Computed values

With PBEsol, we obtain for Sc5InN6 [P-3m1] an energy of formation of -1.68 eV per atom.
With PBEsol, we obtain for Ni3PdGe4 [Pm] (+1.5% shear strain between [001] and [010]) a mean distance to the nearest neighbour of 2.362 Å, a shortest distance from Ge to its first shell of neighbours of 2.300 Å and a longest distance from Ge to its first shell of neighbours of 2.831 Å.
Calculations on Sc2InN3 [P4/mmm] with PBEsol yield a density of 5.861 g/cm³, a mean distance to the nearest neighbour of 2.234 Å, a lattice constant a of 3.197 Å, a lattice constant c of 13.69 Å and a mean distance from the In site to its 6 nearest neighbours of 2.283 Å.
With PBEsol, we obtain for In2PSb [R3m] an energy of formation of -0.08 eV per atom.
Calculations on W3MoSe6Te2 [Pmm2] with LDA yield a calculated band gap of 0.73 eV.
With PBEsol, we obtain for Na4RuIrO6 [C2] (+1.5% uniaxial strain along [100]) a volume of 11.2 Å³ per atom.
With PBEsol, we obtain for SiGe5N8 [Pm] (+1.6% biaxial strain in the (001) plane, other dimensions held) an energy relative to the unstrained cell of 8.091 meV/atom and a mean in-plane stress, positive in tension of 7.091 GPa.
Calculations on CoZnO2 [P3m1] (+1.5% biaxial strain in the (0001) plane) with PBEsol (remark: not the ground state) yield a mean Fermi velocity of 1.100 10⁵ m/s and a largest spin moment on one atom of 2.469 μB.
Calculations on SnSiGe2 [P63mc] with GFN1-xTB (tight binding) yield a volume of 25.7 Å³ per atom.
Calculations on Ca2BiNbO6 [P4/mmm] with RPBE (remark: doubtful) yield a density of states within about 0.2 eV of the Fermi level of 0.137 states/eV per atom.
With PBE+D3(BJ), we obtain for VReS2Te2 [P-6m2] a lattice constant a of 3.261 Å, a lattice constant c of 12.24 Å, a density of 8.197 g/cm³ and a mean distance to the nearest neighbour of 2.536 Å.
With PBE, we obtain for L12 ZnPt3 a density of states within about 0.2 eV of the Fermi level of 0.857 states/eV per atom and a mean Fermi velocity of 4.461 10⁵ m/s.